Within SCAN, Co1 Ni1 P1 (space group P4/nmm) (remark: doubtful: the average over energy may be far from the value at the Fermi level itself, and can even change the other way) is found to have an electronic density of states near the Fermi level (within about 0.2 eV) of 0.162 states/eV per atom.

Cu2 Mn1 Rh5 (space group I4/mmm) ((100) plane strained biaxially by -0.8%) was studied in DFT (r2SCAN), where its electronic density of states near the Fermi level (within about 0.2 eV) equals 1.091 states/eV per atom, its spin polarization near the Fermi level equals 39.60 %, its highest spin moment of any atom equals 3.669 μ_B, its energy difference ΔE with respect to the unstrained lattice equals 1.402 meV per atom and its mean in-plane stress (negative in compression) equals -2.191 GPa.

Within hybrid DFT (HSE06), Hf2 Mg1 Pt4 Zn1 (space group R-3m) (under uniaxial strain of +2.4% in the [0001] direction) is found to have an electronic density of states near the Fermi level (within about 0.2 eV) of 0.402 states/eV per atom, an energy difference ΔE with respect to the unstrained lattice of 5.247 meV per atom and a stress along the uniaxial loading direction (positive for tension) of 3.702 GPa.

Ga1 La1 N1 Pt1 (space group P4/nmm) (under uniaxial strain of +2.4% in the [100] direction, other dimensions fixed) was studied in optB88-vdW, where its electronic density of states near the Fermi level (within about 0.2 eV) equals 0.333 states/eV per atom.